Calculated properties

## MgAl2O4 spinel (space group Fd-3m), Li on Mg's site
hybrid DFT (HSE06) results
displacement of the Li atom from the lattice site (charge +1): 0.27 Å